Calculated properties

* Rb3K(TeO3)2 in P-3m1: r2SCAN calculated bandgap energy 3.87 eV
* Mg2CdO3 in P-3m1: r2SCAN elongation of the equilibrium morphology 1.021, flatness of the equilibrium crystal shape 1, area fraction of the dominant facet family in the Wulff shape 100 %, mean specific surface energy of the Wulff polyhedron 0.89 J/m^2, energy of formation of a 5 nm nanocrystal -2.277 eV per atom, sphericity (Wulff construction) 0.81
* Ag2CdGeSe2S2 in C2: DD-r²SCANH with spin-orbit coupling lowest direct band-to-band transition energy minus band gap in DD-r2SCANH 0.00 eV
* Sc2GeO5 in C2/c: r2SCAN modulus of rigidity 58 GPa, Young's modulus 151 GPa
* huanzalaite (MgWO4): r²SCAN+rVV10 ΔHf -2.70 eV per atom [experiment: formation enthalpy -366.3 kcal/mol (298 K)]
* Th3InC2(10-12) slab in P63/mmc: r2SCAN work function φ 3.10 eV
* GeV2O6 in P-1: HSE06 (remark: the magnetic order is undecided) largest atom-resolved magnetic moment 0.77 Bohr magnetons, magnetic polarization J 0.25 T, energy of the lowest non-ferromagnetic order relative to the ferromagnetic state 0.0 meV per magnetic atom
* Rb2IrF6 in P-3m1: r2SCAN modulus of rigidity 13 GPa, Young's modulus 35 GPa
* Sc5SnTe5 in C2/m: r²SCAN+rVV10 density 5.44 g/cc, decomposition energy (negative if stable) 20 meV/atom, cohesive energy 4.64 eV per atom, density of states at the Fermi level 0.27 per eV per atom
* BaZrN2 in P4/nmm: r²SCAN, harmonic lowest optical phonon frequency ω_opt(Γ) in r2SCAN (< 0 if imaginary) 78 cm⁻¹, largest vibrational wavenumber at the Brillouin-zone centre (r2SCAN, LO shift omitted) 713 cm⁻¹, lowest phonon frequency at cell-doubling wave vectors from r2SCAN (negative values denote imaginary modes) 45 cm⁻¹, frequency of the leading phonon instability in r²SCAN (negative, 0 if no mode is unstable) 0 cm⁻¹, highest lattice vibrational frequency from the r2SCAN meta-GGA 746 cm⁻¹, first moment of the normalized r2SCAN phonon density of states 289 cm⁻¹
* CaRuSi2(001) slab in P21/m: the study of adsorption in HSE06 (starting from r²SCAN's structures) HSE06 ΔE_ads(H) -0.24 eV, HSE06 ΔE_ads(N) -0.89 eV, HSE06 adsorption energy difference ΔE_H* − ΔE_N* 0.65 eV
* BaGa3Sn(001) slab in I4mm: r2SCAN surface energy per unit area 0.72 J/m^2
* LiGe2N3 in Cmc21: an optimally tuned hybrid (PBE-based) tuned amount of Fock exchange in the short range 24.4 %, spread of the Wannier function used for tuning 1.42 Å²
* ScZr3N4 in Pm-3m, rich: N: r2SCAN surface formation energy of the most favourable termination of the easiest face at the N-rich extreme 1.45 J/m^2, work function Φ for the most stable facet and termination at the N-rich limit 2.23 eV
* skutterudite Rh2Ge3S3: r2SCAN volume 18.0 A^3/atom
* Sb4SiTe7 in P-3m1: optB86b-vdW volume 31.1 A^3/atom